Calculations on trigonal LiCaNi2Ge2 in P-3m1 with r²SCAN yield a formation energy from the elements of -0.53 eV atom⁻¹.